[DFT (PBEsol)] Pt4PdZn5 (P4/mmm): lowest zone-center optical phonon frequency (negative if imaginary) = 44.36 cm⁻¹
[mBEEF] YNi2Al3 (P6/mmm): DOS within ~0.4 eV of EF = 0.445 states/eV per atom
[DFT (r2SCAN)] trigonal La2Pd6Al (P-3m1, No. 164): average volume per atom = 19.0 Å3/atom
[r²SCAN-L] orthorhombic AgIn5 (Cmmm, No. 65), (010) slab, 13.1 Å film: calculated Eg = 0.00 eV
[hybrid DFT (HSE06)] trigonal CaAg2S2 (P-3m1, No. 164), (10-11) slab, 9.5 Å film: ionization potential (IP) = 5.25 eV
[hybrid DFT (HSE06)] orthorhombic Co4Ni3Pt3 (Cmmm, No. 65) (remark: doubtful: it includes the strain energy of another functional's geometry): E_form = -0.30 eV per atom
[MACE-MPA-0+D3(BJ) (machine-learned potential)] ScSi2NbO8 (I-4), Ga substituting for Si (site 2 of 2), 1 in 4: substitutional energy = 3.91 eV
[hybrid DFT (HSE06)] In2GaAsSb2 (P-4m2), neutral In-on-As antisite, 24-atom cell, from the pure elements (remark: doubtful: it includes the strain energy of another functional's geometry): formation energy = 2.17 eV
[DFT (LDA)] monoclinic CrAlSe3 (P2_1/m, No. 11), isolated sheet, 1 layer (remark: doubtful: it includes the strain energy of another functional's geometry): E_form = -0.54 eV per atom
[DFT (r2SCAN)] tetragonal Ti2TaSb (P4_2/mmc, No. 131), neutral antisite Sb on the Ta sublattice (SbTa), 32-atom cell: DOS within ~0.4 eV of EF = 1.009 states/eV per atom
[DFT (PBEsol)] rhombohedral NaLuO2 (R-3m, No. 166), (10-10) slab, 3.8 Å film: ionization potential (IP) = 3.31 eV
[MACE-MPA-0 (machine-learned potential)] rhombohedral Ni2CuAl4 (R-3m, No. 166): E_form = -0.49 eV per atom
[r²SCAN+D3(BJ)] trigonal Cs4SeSO6 (P3m1, No. 156) (remark: doubtful: it includes the strain energy of another functional's geometry): E_form = -1.79 eV per atom
[hybrid DFT (HSE06)] rhombohedral ZnAlAsS (R3m, No. 160), (11-20) slab, 5.9 Å film: mean NN distance = 2.321 Å, geometric slab thickness excluding atomic radii = 4.491 Å, minimum interatomic distance = 2.228 Å
[DFT (PBEsol)] orthorhombic Li3ClI2 (Imm2, No. 44): E_form = -1.52 eV per atom
[DFT (r2SCAN)] tetragonal Zr2NbPd (P4/mmm, No. 123), neutral antisite Zr on the Pd sublattice (ZrPd), 32-atom cell: mean outward NN displacement Δr around the defect = 0.074 Å, max. displacement of host atoms = 0.162 Å
[r²SCAN+rVV10] InSb5Te9 (P3m1): calculated occupied-unoccupied gap = 0.053 eV
[hybrid DFT (HSE06)] orthorhombic Rb2SbF5 (Cmcm, No. 63): calculated Eg = 6.05 eV
[v2-sregTM] orthorhombic Mg3MoN3 (Cmcm, No. 63), (001) slab, 11.1 Å film: WF = 3.43 eV
[DFT (r2SCAN)] monoclinic Sc5TiAs6 (C2/m, No. 12), neutral Sc-site vacancy (VSc) (site 2 of 3), 36-atom cell: mean outward NN displacement Δr around the defect = 0.002 Å, max. displacement of host atoms = 0.065 Å
[SevenNet-l3i5 (machine-learned potential)] rhombohedral NiAgF2 (R-3m, No. 166): average volume per atom = 15.9 Å3/atom
[HISS+SOC] tetragonal Ag2Sn (I4/mmm, No. 139), (100) slab, 5.5 Å film: WF = 3.96 eV
[DFT (PBEsol)] Ca4FeO5 (I4/m), (110) surface, 10.4 Å film: WF = 1.76 eV
[hybrid DFT (HSE06)] triclinic MnBiVO5 (P1, No. 1), Ag substitutional on Mn (Ag_{Mn}), 1 in 4: a-axis length = 5.298 Å, length of lattice vector b = 7.163 Å, c = 7.066 Å, mean dopant-site bond length (CN = 6) = 2.509 Å, ΔV_atom/V_atom = 1.254 %
[DFT (LDA)] monoclinic Mg2TaN3 (C2/m, No. 12), (010) slab, 4.6 Å film (remark: doubtful: it includes the strain energy of another functional's geometry): surface energy σ = 3.94 J/m^2
[DFT (PBEsol)] Mn3Ga2Al2, (100)-oriented film, about 8 Å thick (on the ordered crystal's own axes): DOS within ~0.2 eV of EF = 0.651 states/eV per atom, spin polarization around the Fermi energy = -1.10 %, maximum spin magnetic moment on a single atom = 3.067 μ_B
[DFT (r2SCAN)] K2NiO2 (I4/mmm), (110) surface, 5.5 Å film: maximum spin magnetic moment on a single atom = 1.333 μ_B
[rMS-RPBEl] orthorhombic Cr9CoIr2 (Immm, No. 71): magnetic moment = 0.17 Bohr magnetons per atom
[DFT (r2SCAN)] Nb5B2P (I4/mcm), Se substituting for P, 25% Se: a-axis length = 6.217 Å, c = 11.56 Å, mean dopant-site bond length (CN = 10) = 2.718 Å, ΔV_atom/V_atom = 0.657 %
[DFT (LDA)] tetragonal Cu2GaAl3 (P-4m2, No. 115), Au substitutional on Cu (AuCu), 1 in 8: DOS within ~0.4 eV of EF = 0.290 states/eV per atom
[HSE12s] hexagonal KCuSe (P6_3/mmc, No. 194): calculated minimum direct energy gap = 1.491 eV
[DFT (PBEsol)] cubic NbCo2 (Fd-3m, No. 227), In substitutional on Nb (InNb), 1 in 8: DOS within ~0.4 eV of EF = 1.457 states/eV per atom, spin polarization around the Fermi energy = -7.28 %, maximum spin magnetic moment on a single atom = 0.240 μ_B